## Rb₃CmF₈ in No. 139
r2SCAN meta-GGA results
F-site V_zz: 12.7 ×10²¹ V/m²
electric field gradient asymmetry η at the fluorine nucleus: 0.10

## Ba₃ClO₁₀P₃ in No. 29
r2SCAN meta-GGA results
Cl-site V_zz: 1.69 ×10²¹ V/m²
electric field gradient asymmetry η at the chlorine nucleus: 0.44
abs(C_Q) for Cl: 3.34 MHz
highest Cl NQR frequency: 1.72 MHz

## BPt₃ in No. 17
r2SCAN meta-GGA results
B-site V_zz: 0.57 ×10²¹ V/m²
electric field gradient asymmetry η at the boron nucleus: 0.55
abs(C_Q) for B: 0.563 MHz
highest B NQR frequency: 0.295 MHz

## AuNb₂Sn in No. 139
r2SCAN meta-GGA results
Nb-site V_zz: 5.75 ×10²¹ V/m²
electric field gradient asymmetry η at the niobium nucleus: 0.00
abs(C_Q) for Nb: 44.5 MHz
highest Nb NQR frequency: 7.42 MHz
Sn-site V_zz: -17.6 ×10²¹ V/m²
electric field gradient asymmetry η at the tin nucleus: 0.00

## CaIn₆Pd₄ in No. 121
r2SCAN meta-GGA results
Ca-site V_zz: 2.40 ×10²¹ V/m²
electric field gradient asymmetry η at the calcium nucleus: 0.00
abs(C_Q) for Ca: 2.37 MHz
highest Ca NQR frequency: 0.507 MHz
Pd-site V_zz: 4.50 ×10²¹ V/m²
electric field gradient asymmetry η at the palladium nucleus: 0.72

## BaSrNbWO6 in F-43m
r2SCAN+U results
W-site V_zz: -0.46 ×10²¹ V/m²
electric field gradient asymmetry η at the tungsten nucleus: 0.00
O-site V_zz: 2.60 ×10²¹ V/m²
electric field gradient asymmetry η at the oxygen nucleus: 0.48
abs(C_Q) for O: 1.61 MHz
highest O NQR frequency: 0.463 MHz

## Rb3NpPu3Te8 in R-3m
r2SCAN+rVV10 results
Rb-site V_zz: -3.01 ×10²¹ V/m²
electric field gradient asymmetry η at the rubidium nucleus: 0.32
abs(C_Q) for Rb: 9.73 MHz
highest Rb NQR frequency: 4.94 MHz

## BaScMg4 in F-43m
r2SCAN meta-GGA results
Ba-site V_zz: 0.00 ×10²¹ V/m²
Sc-site V_zz: 0.00 ×10²¹ V/m²
Mg-site V_zz: 0.11 ×10²¹ V/m²
electric field gradient asymmetry η at the magnesium nucleus: 0.00
abs(C_Q) for Mg: 0.552 MHz
highest Mg NQR frequency: 0.165 MHz

## CrCs₂S₄ in No. 62
r2SCAN+rVV10 results
Cr-site V_zz: -0.39 ×10²¹ V/m²
electric field gradient asymmetry η at the chromium nucleus: 0.30
abs(C_Q) for Cr: 1.40 MHz
highest Cr NQR frequency: 0.711 MHz

## Cr3Si-type AsV₃
r2SCAN meta-GGA results
V-site V_zz: -0.83 ×10²¹ V/m²
electric field gradient asymmetry η at the vanadium nucleus: 0.00
abs(C_Q) for V: 1.05 MHz
highest V NQR frequency: 0.225 MHz
As-site V_zz: 0.00 ×10²¹ V/m²

## CHf₆N in No. 163
r2SCAN meta-GGA results
Hf-site V_zz: -26.6 ×10²¹ V/m²
electric field gradient asymmetry η at the hafnium nucleus: 0.20
abs(C_Q) for Hf: 2167 MHz
highest Hf NQR frequency: 462 MHz
C-site V_zz: -0.13 ×10²¹ V/m²
electric field gradient asymmetry η at the carbon nucleus: 0.00

## PbCdF4 in P4/mmm
r2SCAN meta-GGA results
Pb-site V_zz: -4.59 ×10²¹ V/m²
electric field gradient asymmetry η at the lead nucleus: 0.00
Cd-site V_zz: 1.51 ×10²¹ V/m²
electric field gradient asymmetry η at the cadmium nucleus: 0.00
F-site V_zz: -2.60 ×10²¹ V/m²
electric field gradient asymmetry η at the fluorine nucleus: 0.64